Computed values

amorphous In-Ga-Zn-O (In:Ga:Zn = 2:1:1), H atom (neighbours Zn at 1.93 Å (which has 4 O), In at 2.12 Å (5 O), In at 2.19 Å (5 O); nearest O at 2.81 and 2.84 Å) at an O vacancy holding one H (charge +1; as H on metal; the missing O was bonded to 2 In and 2 Zn; nearest metals Zn at 2.0 Å, In at 2.2 Å, In at 2.2 Å, Zn at 2.5 Å and Zn at 3.5 Å) by HSE06 on r2SCAN geometries (remark: such values missed their lab check, which had only other elements; a learned potential made the glass) -> quadrupole coupling C_Q of ²H -0.022 MHz, field-gradient asymmetry η 0.57
amorphous In-Ga-Zn-O (In:Ga:Zn = 1:2:1), H atom (neighbours Ga at 1.53 Å (which has 3 O); nearest O at 2.55 and 2.60 Å) at an O vacancy holding one H (charge -1; as H on metal; the missing O was bonded to 1 In, 2 Ga and 1 Zn; nearest metals Ga at 1.6 Å, In at 1.8 Å, Ga at 2.1 Å, Zn at 2.6 Å and Zn at 3.6 Å) by LAK on r2SCAN geometries (remark: such values missed their lab check, which had only other elements; a learned potential made the glass; metals trap two of the electrons, and in HSE06 such forms are almost never as stable as charge +1) -> quadrupole coupling C_Q of ²H 0.085 MHz, field-gradient asymmetry η 0.02
amorphous In-Ga-Zn oxide (In:Ga:Zn = 1:3:6), H atom (neighbours Ga at 1.64 Å (which has 4 O), Zn at 1.92 Å (4 O); nearest O at 2.42 and 2.48 Å) at interstitial H (charge -1; as H on metal; nearest metals Ga at 1.6 Å, Zn at 1.9 Å, Ga at 2.5 Å, Zn at 3.2 Å and Zn at 3.5 Å) by LAK on r2SCAN geometries (remark: such values missed their lab check, which had only other elements; a learned potential made the glass; usually not the lowest form at this charge) -> quadrupole coupling C_Q of ²H 0.051 MHz, field-gradient asymmetry η 0.73
amorphous In-Ga oxide (In:Ga = 2:1), H atom (neighbours In at 1.88 Å (which has 5 O), In at 1.96 Å (5 O); nearest O at 2.54 and 2.58 Å; H at 2.28 Å) at an O vacancy holding two H (charge 0; as two H on metals; the missing O was bonded to 3 In and 1 Ga; nearest metals Ga at 1.9 Å, In at 2.2 Å, In at 2.3 Å, In at 2.5 Å and In at 3.4 Å) by r2SCAN meta-GGA (remark: such values missed their lab check, which had only other elements; a learned potential made the glass) -> quadrupole coupling C_Q of ²H 0.042 MHz, field-gradient asymmetry η 0.66